Q: What does MACE-MPA-0 (machine-learned potential) give for Nb4InGaC2 (space group No. 187)?
A: The ΔEf is -0.51 eV atom⁻¹.

Q: What does r2SCAN give for In2GaAl2P5 (space group I-4m2)?
A: The reciprocal of the direction-averaged inverse hole effective mass is 0.278 m_0.

Task: estimate the optB88-vdW result for Ni2ZrGe2 (space group No. 139).
Answer: ΔEf -0.49 eV atom⁻¹

Task: estimate the HISS+SOC result for Cd3Zn2S4Te (space group No. 160).
Answer: theoretical direct band gap 1.227 eV

Q: What does r2SCAN give for LaCo2SnSi (space group No. 107) (same cell size and shape as LaCo2SiGe)?
A: The average nearest-neighbor distance is 2.432 Å and the Sn-site bond length averaged over the 4 nearest neighbours is 2.462 Å.

Q: What does BEEF-vdW give for Rb2TlKH4 (space group No. 65)?
A: The ΔEf is -0.06 eV atom⁻¹.

Task: estimate the HSE06 result for Ti3Ag (space group Pm-3n) (-2% biaxial strain in the (001) plane).
Answer: density of states N(E) averaged over approximately EF ± 0.2 eV 0.681 states/eV per atom, energy relative to the unstrained structure 9.590 meV per atom and mean in-plane normal stress in the tension-positive convention -5.234 GPa

Task: estimate the GFN1-xTB (tight binding) result for B2PAs (space group P-4m2).
Answer: theoretical band gap Eg 1.61 eV